Computed values

compound & space group & case & method & hole mass (harmonic mean over directions) [m_e] \\
\hline
Si$_5$Ge$_3$ & P$\bar{4}$3m, #215 & (111) biaxial strain, ε = +1.2% & GLLB-SC & 0.179 \\